According to Boltzmann equation in r²SCAN, rhombohedral CdZnTeSe [No. 160] (temperature: 300, grain: 50) has a mean lattice thermal conductivity at 300 K by the Boltzmann equation in r2SCAN of 6.89 W/(m K), a lattice thermal conductivity in its worst direction at 300 K by the Boltzmann equation in r2SCAN of 6.37 W/(m K), a ratio of the best direction's lattice thermal conductivity to the worst's at 300 K by the Boltzmann equation in r2SCAN of 1.12, a mean width of the phonons, as a share of their frequency, at 300 K by the Boltzmann equation in r2SCAN of 1.77 %, a share of the lattice thermal conductivity that is tunnelling between modes at 300 K by the Boltzmann equation in r2SCAN of 1.02 % and a mean lattice thermal conductivity in r2SCAN at 300 K in grains of 50 nm of 2.7 W/(m K).